Calculated properties

r2SCAN+rVV10 run on bare monoclinic HfO2(001), surface Hf atom (bonded to 6 O, and to Cl of the adsorbate; 1.1 Å below the adsorbate-free surface's top heavy atom; one of 2 alike) beside intact adsorbed Si2Cl6, coverage 0.95 per nm² (remark: the surface is metastable, as it has a lower form; at best metastable, as a reacted form is lower) finished: Hf-O bond length (min) = 1.95 Å, max. Hf-O bond distance = 2.54 Å, Hf–Cl bond length to the adsorbate = 2.98 Å